First-principles data

orthorhombic lithium strontium copper nitride Li3SrCuN2 in Imma, temperature: 300 by r2SCAN -> lattice thermal conductivity in its best direction at 300 K by the Boltzmann equation in r2SCAN 12.96 W/(m K), mean lattice thermal conductivity with one isotope of each element at 300 K by the Boltzmann equation in r2SCAN 7.99 W/(m K), share of the heat-carrying phonons' scattering that is by four-phonon collisions at 300 K by the Boltzmann equation in r2SCAN 16 %, free path beyond which half of the heat is carried at 300 K by the Boltzmann equation in r2SCAN 13.3 nm